amorphous Ga-Zn oxide (Ga:Zn = 5:1), Ga atom (bonded to 4 O; 3.41 Å from the defect) at an O vacancy holding two H (charge +2; as one H on metal and a hydroxyl; the missing O was bonded to 2 Ga and 1 Zn; nearest metals Ga at 1.8 Å, Ga at 2.1 Å, Zn at 2.5 Å, Ga at 2.9 Å and Ga at 3.1 Å) by r2SCAN (remark: not checked against measurements; a learned potential made the glass; without the cell's charged background, about 0.2 eV higher per unit of positive charge; with the core hole its sign may differ) => initial-state Ga 1s binding-energy shift (relative to its element's mean in the defect-free film) -0.24 eV, initial-state Ga 1s binding-energy shift (relative to the same atom without the defect) 0.06 eV